| formula | space group | system | method | result |
|---|---|---|---|---|
| TiNbCAs | P-6m2 | - | DFT (PBEsol) | DOS near EF (about ±0.2 eV) 0.318 states/eV per atom; G_Hill 129.2 GPa; aggregate Young's modulus Y (VRH) 320.6 GPa; C11 331.7 GPa; C12 125.4 GPa; C13 147.3 GPa |
| Co3Ag2Cu | C2/m | on the lattice of Co3Ag2Al | rev-vdW-DF2 | DOS near EF (about ±0.2 eV) 0.908 states/eV per atom; spin polarization near the Fermi level -66.06 %; largest atomic spin magnetic moment 1.664 μB |
| Zr3Ag2AuAl3 | P-62m | on the lattice of Zr3Rh2AuAl3 | DFT (PBEsol) | DOS near EF (about ±0.2 eV) 0.556 states/eV per atom |
| Rh7Pt | Fm-3m | - | HSEsol | DOS near EF (about ±0.2 eV) 0.936 states/eV per atom |